{"compound": "B1 La1", "space_group": "Cmcm, #63", "method": "r2SCAN+rVV10", "principal EFG component V_zz at the La site [×10²¹ V/m²]": 27.2, "EFG asymmetry (La)": 0.39, "size of the La NMR quadrupolar coupling C_Q [MHz]": 135, "position of the highest-frequency peak in the lanthanum NQR spectrum [MHz]": 28.6, "principal EFG component V_zz at the B site [×10²¹ V/m²]": -1.43, "EFG asymmetry (B)": 0.07}